At the DFT (r2SCAN) level, interstitial Li in rutile SnO2 [P42/mnm] (charge +1) shows a distance from Li to O (the 4 nearest O) of 1.85 Å, a stretching force constant between Li and O (the 4 nearest O) of 3.9 eV/Å², a distance from Li to Sn (the 4 nearest Sn) of 2.64 Å and a stretching force constant between Li and Sn (the 4 nearest Sn) of 3.4 eV/Å².